DFT results

r²SCAN predicts that tin on the silicon site near the SiO2/Si3N4 interface (1.2 Å into the amorphous SiO2 from interface 2, at a site bonded to 1 N + 3 O) (remark: one site in one model; the same calculation in HSE06 missed its lab check) has an ε(0/-1) − E_VBM, a-Si3N4 of 1.85 eV and an ε(-1/-2) − E_VBM, a-Si3N4 of 2.24 eV.